Simulation summary

Compound & Symmetry & Case & Method & Workfunction [eV] \\
\hline
NbSi & P2_13, no. 198 & (001)-oriented surface, thickness t = 10.0 Å & optB88-vdW & 3.92 \\